Simulation summary

anatase (titanium dioxide), Sc(Ti), spin magnetic moments of 0 and 1 μB in charge states +1 and 0, respectively / HSE06 hybrid DFT (remark: the same atoms are lower as another defect; the spin is unsure; may be a broken-symmetry spin state; the host itself traps this carrier about as well) / transition level above valence band (+1/0) 0.69 eV / transition level below conduction band (+1/0) 2.98 eV
bare Ge(100) p(2×2) surface with tilted dimers, surface Ge atom (bonded to 4 Ge, and to Zr of the adsorbate; 1.7 Å below the adsorbate-free surface's top heavy atom) beside the adsorbed product of the step Zr(NMe2)4 → Zr(NMe2)3* + NMe2*, areal coverage of 0.78 per square nanometer / r²SCAN on r²SCAN+rVV10 geometries (remark: the product may have lower forms) / Bader charge of Ge (ground state) -0.22 e / Bader charge of Ge (with the core hole, counting its charge) -0.53 e